Compound	Symmetry	Functional	Result
UTe2Br6	P-1	r2SCAN+rVV10	electrons per atom (filled shells, Br 4p) 5.2; band centre from the valence band top (filled shells, Br 4p) -1.74 eV
Mg4Ni3In8	P-4m2	r²SCAN	states at the Fermi level per eV per atom of its element (Ni 3d) 0.60; states at the Fermi level per eV per atom of its element (In 5s) 0.12; states at the Fermi level per eV per atom of its element (In 5p) 0.39
FeNb3Se6	P6322	HSE06	calculated band gap 0.00 eV
BaCaRu2Ge2	P4mm	r²SCAN	field gradient Vzz (Ba) -6.86 ×10²¹ V/m²; field gradient's asymmetry (Ba) 0.00; quadrupole coupling size (Ba) 39.2 MHz; highest NQR line (Ba) 19.6 MHz; field gradient Vzz (Ca) 0.26 ×10²¹ V/m²; field gradient's asymmetry (Ca) 0.00
Tl2CmP2S7	#12	r2SCAN+rVV10	net moment 0.00 μB per formula unit
Eu2O2Br	#12	r²SCAN	energy of formation -3.01 eV per atom
La2Ni4PdP3	#115	r²SCAN	field gradient Vzz (La) -1.34 ×10²¹ V/m²; field gradient's asymmetry (La) 0.65; quadrupole coupling size (La) 6.68 MHz; highest NQR line (La) 1.37 MHz
ordered Hf0.5Zr0.5Zn3	#187	r²SCAN	interband ε2 (3 eV) 15; interband ε2 (5 eV) 10
ScZrSe3	#12	HSE06	calculated band gap 0.00 eV
Zr2Ni9Ga	#123	r²SCAN	mean Bader basin volume (Zr) 11.9 Å³; mean Bader basin volume (Ni) 12.4 Å³; mean Bader basin volume (Ga) 11.2 Å³
Ba5Si3	#130	r²SCAN	states at the Fermi level 0.36 per eV per atom
Ba4AuN	#63	r²SCAN	electrons per atom (filled shells, Ba 5p) 6.0; band centre from the Fermi level (filled shells, Ba 5p) -14.24 eV; electrons per atom (filled shells, Au 5d) 9.9; band centre from the Fermi level (filled shells, Au 5d) -4.56 eV; electrons per atom (filled shells, N 2p) 4.7; band centre from the Fermi level (filled shells, N 2p) -2.17 eV